DFT results

With r2SCAN meta-GGA, we obtain for Au1 Cu2 Sc3 Si3 (space group Amm2, no. 38) (remark: doubtful: it includes the strain energy of another functional's geometry) a ΔE_mix vs. P31m ScCuSi and P31m ScAuSi of -6.163 meV/atom.